DFT results

We ran r2SCAN on CaMnTi2N4 (Cmcm) and found that its field gradient Vzz (Ca) is -2.39 ×10²¹ V/m², its field gradient's asymmetry (Ca) is 0.99, its quadrupole coupling size (Ca) is 2.36 MHz, its highest NQR line (Ca) is 0.452 MHz, its field gradient Vzz (Mn) is 1.59 ×10²¹ V/m² and its field gradient's asymmetry (Mn) is 0.73.
When Cs₂KSnF₈ (P2/m) is calculated with r2SCAN, the field gradient Vzz (Cs) is -13.2 ×10²¹ V/m², the field gradient's asymmetry (Cs) is 0.23, the quadrupole coupling size (Cs) is 1.09 MHz, the highest NQR line (Cs) is 0.233 MHz, the field gradient Vzz (K) is 3.11 ×10²¹ V/m² and the field gradient's asymmetry (K) is 0.86.
We ran r2SCAN+rVV10 on C13H10ClFO3S2 (P-1) and found that its field gradient Vzz (Cl) is 36.5 ×10²¹ V/m², its field gradient's asymmetry (Cl) is 0.15, its quadrupole coupling size (Cl) is 72.1 MHz, its highest NQR line (Cl) is 36.2 MHz, its field gradient Vzz (F) is 27.6 ×10²¹ V/m² and its field gradient's asymmetry (F) is 0.20.
When K2Hg(SeO3)2 (R-3m) is calculated with r2SCAN, the field gradient Vzz (O) is 12.8 ×10²¹ V/m², the field gradient's asymmetry (O) is 0.28, the quadrupole coupling size (O) is 7.92 MHz and the highest NQR line (O) is 2.34 MHz.
We ran r2SCAN+U on Ba₄SrFe₅O₁₅ (P4/mmm) and found that its field gradient Vzz (Sr) is -0.42 ×10²¹ V/m², its field gradient's asymmetry (Sr) is 0.00, its quadrupole coupling size (Sr) is 3.09 MHz and its highest NQR line (Sr) is 0.515 MHz.
We ran r2SCAN+rVV10 on Os₂OBr₈ (C2/m) and found that its field gradient Vzz (O) is -6.13 ×10²¹ V/m², its field gradient's asymmetry (O) is 0.95, its quadrupole coupling size (O) is 3.79 MHz and its highest NQR line (O) is 1.01 MHz.
When RbTl₃U₂Te₆ (C2/m) is calculated with r2SCAN+rVV10, the field gradient Vzz (Rb) is 3.63 ×10²¹ V/m², the field gradient's asymmetry (Rb) is 0.97, the quadrupole coupling size (Rb) is 11.7 MHz and the highest NQR line (Rb) is 6.72 MHz.
We ran r2SCAN on Li₂PbSiSeS₃ (Cm) and found that its field gradient Vzz (Si) is 0.65 ×10²¹ V/m², its field gradient's asymmetry (Si) is 0.26, its field gradient Vzz (Se) is 22.9 ×10²¹ V/m² and its field gradient's asymmetry (Se) is 0.76.
We ran r2SCAN on Sr₃CuAg (C2/m) and found that its field gradient Vzz (Cu) is 3.74 ×10²¹ V/m², its field gradient's asymmetry (Cu) is 0.89, its quadrupole coupling size (Cu) is 19.9 MHz, its highest NQR line (Cu) is 11.2 MHz, its field gradient Vzz (Ag) is -3.86 ×10²¹ V/m² and its field gradient's asymmetry (Ag) is 0.12.
When V5NiPd4 (P4/mmm) is calculated with r2SCAN, the field gradient Vzz (Ni) is 0.54 ×10²¹ V/m², the field gradient's asymmetry (Ni) is 0.00, the quadrupole coupling size (Ni) is 2.13 MHz and the highest NQR line (Ni) is 1.07 MHz.
We ran r2SCAN+rVV10 on NaAgHgBr4 (Imma) and found that its field gradient Vzz (Na) is 0.136 ×10²¹ V/m², its field gradient's asymmetry (Na) is 0.43, its quadrupole coupling size (Na) is 0.342 MHz, its highest NQR line (Na) is 0.176 MHz, its field gradient Vzz (Ag) is 2.63 ×10²¹ V/m² and its field gradient's asymmetry (Ag) is 0.55.
When C₆H₇N₅O₄S (P-1) is calculated with r2SCAN+rVV10, the field gradient Vzz (S) is 5.10 ×10²¹ V/m², the field gradient's asymmetry (S) is 0.23, the quadrupole coupling size (S) is 8.56 MHz and the highest NQR line (S) is 4.32 MHz.
When Ba3MgIn2 (P4/mmm) is calculated with r2SCAN, the field gradient Vzz (Mg) is 0.25 ×10²¹ V/m², the field gradient's asymmetry (Mg) is 0.00, the quadrupole coupling size (Mg) is 1.20 MHz, the highest NQR line (Mg) is 0.360 MHz, the field gradient Vzz (In) is -2.05 ×10²¹ V/m² and the field gradient's asymmetry (In) is 0.00.
When Ti4FeNi (F-43m) is calculated with r2SCAN, the field gradient Vzz (Fe) is 0.98 ×10²¹ V/m², the field gradient's asymmetry (Fe) is 0.00, the field gradient Vzz (Ni) is 6.44 ×10²¹ V/m², the field gradient's asymmetry (Ni) is 0.00, the quadrupole coupling size (Ni) is 25.2 MHz and the highest NQR line (Ni) is 12.6 MHz.
When Ti₄TaN₄ (I4/m) is calculated with r2SCAN, the field gradient Vzz (Ti) is -0.68 ×10²¹ V/m², the field gradient's asymmetry (Ti) is 0.83, the quadrupole coupling size (Ti) is 4.04 MHz, the highest NQR line (Ti) is 0.801 MHz, the field gradient Vzz (Ta) is 23.2 ×10²¹ V/m² and the field gradient's asymmetry (Ta) is 0.00.
When CsCu₂F₇ (C2/c) is calculated with r2SCAN, the field gradient Vzz (Cs) is -2.83 ×10²¹ V/m², the field gradient's asymmetry (Cs) is 0.20, the quadrupole coupling size (Cs) is 0.235 MHz, the highest NQR line (Cs) is 0.050 MHz, the field gradient Vzz (Cu) is -25.8 ×10²¹ V/m² and the field gradient's asymmetry (Cu) is 0.03.
We ran r2SCAN on Ra₃PbO₄ (C2/m) and found that its field gradient Vzz (Pb) is -37.0 ×10²¹ V/m² and its field gradient's asymmetry (Pb) is 0.88.
We ran r2SCAN on Sc₆GaSn₂ (P-62m) and found that its field gradient Vzz (Ga) is -6.26 ×10²¹ V/m², its field gradient's asymmetry (Ga) is 0.00, its quadrupole coupling size (Ga) is 25.9 MHz, its highest NQR line (Ga) is 12.9 MHz, its field gradient Vzz (Sn) is 6.85 ×10²¹ V/m² and its field gradient's asymmetry (Sn) is 0.00.
We ran r2SCAN+rVV10 on Y₆BiSe₄ (Cmcm) and found that its field gradient Vzz (Bi) is -30.2 ×10²¹ V/m², its field gradient's asymmetry (Bi) is 0.76, its quadrupole coupling size (Bi) is 308 MHz and its highest NQR line (Bi) is 48.8 MHz.
We ran r2SCAN+U on Tl2ZnV3F12 (C2/m) and found that its field gradient Vzz (Tl) is 3.89 ×10²¹ V/m², its field gradient's asymmetry (Tl) is 0.55, its field gradient Vzz (Zn) is 2.71 ×10²¹ V/m², its field gradient's asymmetry (Zn) is 0.34, its quadrupole coupling size (Zn) is 7.99 MHz and its highest NQR line (Zn) is 2.34 MHz.
When tin ditelluride (SnTe₂) (I-42d) is calculated with r2SCAN+rVV10, the field gradient Vzz (Sn) is 1.33 ×10²¹ V/m², the field gradient's asymmetry (Sn) is 0.00, the field gradient Vzz (Te) is -61.2 ×10²¹ V/m² and the field gradient's asymmetry (Te) is 0.36.
We ran r2SCAN on Y₂CoAl₄Ge₂ (I4/mmm) and found that its field gradient Vzz (Al) is 3.95 ×10²¹ V/m², its field gradient's asymmetry (Al) is 0.88, its quadrupole coupling size (Al) is 14.0 MHz, its highest NQR line (Al) is 3.77 MHz, its field gradient Vzz (Ge) is 1.99 ×10²¹ V/m² and its field gradient's asymmetry (Ge) is 0.00.
We ran r2SCAN on La4Cu2O (I4/mmm) and found that its field gradient Vzz (Cu) is 7.17 ×10²¹ V/m², its field gradient's asymmetry (Cu) is 0.00, its quadrupole coupling size (Cu) is 38.2 MHz, its highest NQR line (Cu) is 19.1 MHz, its field gradient Vzz (O) is 3.19 ×10²¹ V/m² and its field gradient's asymmetry (O) is 0.00.
We ran r2SCAN+rVV10 on Y₂Bi (Pnma) and found that its field gradient Vzz (Bi) is 20.8 ×10²¹ V/m², its field gradient's asymmetry (Bi) is 0.15, its quadrupole coupling size (Bi) is 212 MHz and its highest NQR line (Bi) is 35.3 MHz.